DFT results

LiCa₂C₃H (110) [No. 127], Ca-terminated, with C beneath, from the bulk band edges by HSE06 -> VBM depth below vacuum 3.16 eV
NiV₂O₆·4H₂O (100) [No. 15], O-terminated, with VH beneath, from the bulk band edges by r²SCAN+U -> VBM depth below vacuum 7.20 eV